Calculated properties

When Sc3YAl2N6 (C2/m) is calculated with PBEsol, the softest optical mode frequency at q = 0 (negative if unstable) is -193.8 cm^-1. We ran PBEsol on a sheet of PdTe2 (+1% in-plane biaxial strain) and found that its softest optical mode frequency at q = 0 (negative if unstable) is 64.04 cm^-1. When GeSi9 (I-4) is calculated with r2SCAN, the softest optical mode frequency at q = 0 (negative if unstable) is 158.9 cm^-1. We ran PBE+D3 on Na6CdI8 (Fm-3m) and found that its softest optical mode frequency at q = 0 (negative if unstable) is 44.50 cm^-1. We ran PBE on Ge3Si (P3m1) (+5.4% shear deformation between [1-100] and [0001]) and found that its softest optical mode frequency at q = 0 (negative if unstable) is 62.25 cm^-1. We ran PBE on a sheet of CdZnCl4 (+1.2% in-plane biaxial strain) and found that its softest optical mode frequency at q = 0 (negative if unstable) is 58.65 cm^-1. When TiV2NbSi8 (Pmm2) is calculated with MACE-MPA-0 (machine-learned potential), the softest optical mode frequency at q = 0 (negative if unstable) is 90.17 cm^-1. When MoWS2Te2 (P-6m2) ((0001) plane strained biaxially by -1.5%) is calculated with PBE+D3(BJ), the softest optical mode frequency at q = 0 (negative if unstable) is 30.64 cm^-1. When FeCoPdNi (Pmm2) is calculated with EAM (force field), the softest optical mode frequency at q = 0 (negative if unstable) is 87.51 cm^-1. We ran PBE on ZnHgSeTe (P3m1) and found that its softest optical mode frequency at q = 0 (negative if unstable) is 26.96 cm^-1. When CaF2-type CoSi2 (ε_[111] = +2%, uniaxial) is calculated with PET-OMat-S (machine-learned potential), the softest optical mode frequency at q = 0 (negative if unstable) is 303.6 cm^-1. When PbCdSeTe (Pmm2) is calculated with PET-OMat-S (machine-learned potential), the softest optical mode frequency at q = 0 (negative if unstable) is 30.14 cm^-1. We ran PET-OMat-S (machine-learned potential) on RuNi2Al6 (P-3m1) and found that its softest optical mode frequency at q = 0 (negative if unstable) is 78.13 cm^-1. We ran PBE on cuprite Cu2O ((110) plane strained biaxially by +0.8%) and found that its softest optical mode frequency at q = 0 (negative if unstable) is 69.41 cm^-1. When NaCu3O2 (R-3m) is calculated with SevenNet-l3i5 (machine-learned potential), the softest optical mode frequency at q = 0 (negative if unstable) is -36.67 cm^-1. When In3GaTe2Se2 (P3m1) is calculated with PET-OMAD-S+D3(BJ) (machine-learned potential), the softest optical mode frequency at q = 0 (negative if unstable) is 21.94 cm^-1. When NaAu2N (P4/mmm) is calculated with RPBE, the softest optical mode frequency at q = 0 (negative if unstable) is -143.2 cm^-1. When Si5C4Ge (R3m) is calculated with PET-MAD-S 1.6 (machine-learned potential), the softest optical mode frequency at q = 0 (negative if unstable) is 47.16 cm^-1. We ran PET-OMAD-S (machine-learned potential) on WSiAs (P4/nmm) (same cell size and shape as TaSiAs) and found that its softest optical mode frequency at q = 0 (negative if unstable) is 96.02 cm^-1. We ran LDA on Cd2AsI (R3m) and found that its softest optical mode frequency at q = 0 (negative if unstable) is 28.42 cm^-1. We ran SevenNet-0 (machine-learned potential) on TiSiC2 (P3m1) and found that its softest optical mode frequency at q = 0 (negative if unstable) is 78.13 cm^-1. We ran r2SCAN on γ-CuBr ((111) plane strained biaxially by +1%) and found that its softest optical mode frequency at q = 0 (negative if unstable) is 125.6 cm^-1. We ran PET-OMAD-S (machine-learned potential) on SnGe (Fmmm) (+2.25% shear deformation between [010] and [100]) and found that its softest optical mode frequency at q = 0 (negative if unstable) is 42.22 cm^-1. We ran SevenNet-0 (machine-learned potential) on VZn3 (Pm-3m) (-3% biaxial strain in the (001) plane) and found that its softest optical mode frequency at q = 0 (negative if unstable) is 131.6 cm^-1. We ran PBEsol on theta-Al2O3 (C2/m) ((001) plane strained biaxially by +3%, remaining dimensions unchanged) and found that its softest optical mode frequency at q = 0 (negative if unstable) is 188.0 cm^-1. We ran PBEsol on Ti2MoNi (P4/mmm) and found that its softest optical mode frequency at q = 0 (negative if unstable) is 114.1 cm^-1. When CaZn3O4 (I-42m) is calculated with MACE-MPA-0 (machine-learned potential), the softest optical mode frequency at q = 0 (negative if unstable) is 128.9 cm^-1. We ran PBEsol on MgHgSe2 (P3m1) (uniaxial [1-100] strain of -2.25%, laterally clamped) and found that its softest optical mode frequency at q = 0 (negative if unstable) is 28.16 cm^-1. We ran PET-OMat-S (machine-learned potential) on WMo2 (P-3m1) (+3% uniaxial strain along [0001], other dimensions held) and found that its softest optical mode frequency at q = 0 (negative if unstable) is 174.4 cm^-1. We ran rigid-ion Morse (force field) on SnSiO4 (Cmmm) (-1.2% biaxial strain in the (010) plane) and found that its softest optical mode frequency at q = 0 (negative if unstable) is -194.2 cm^-1. When Cd2SSe (R-3m) is calculated with MACE-MPA-0 (machine-learned potential), the softest optical mode frequency at q = 0 (negative if unstable) is 37.43 cm^-1. When In6GaAlN8 (P3m1) is calculated with MACE-MPA-0 (machine-learned potential), the softest optical mode frequency at q = 0 (negative if unstable) is 77.99 cm^-1.